Simulation summary

compound  case  theory  remark  result
first transition state in the aqueous cleavage of the Si-Si bond of SiH2F-SiH3 (a cluster model of silicon) by water (helped by H3PO4)  3 further explicit waters, etchant at 1 mol/L, associative path; at this point: Si-O forms and H transfer  ωB97M-V/SMD//B3LYP-D4  -  Si-Si Wiberg bond order (bond to the leaving group) 0.97; partial charge on the central Si from IAO population analysis 0.91 e; leaving-silicon IAO charge 0.34 e; Wiberg index of the developing Si···O bond 0.42
second transition state in the aqueous cleavage of the Si-Si bond of SiH2F-SiH3 (a cluster model of silicon) by water (helped by H3PO4)  3 further explicit waters, etchant at 1 mol/L, associative path; at this point: Si-Si breaks  ωB97M-V/SMD//B3LYP-D4  the vibrations don't confirm a saddle  Si-Si Wiberg bond order (bond to the leaving group) 0.17; partial charge on the central Si from IAO population analysis 1.38 e; leaving-silicon IAO charge -0.21 e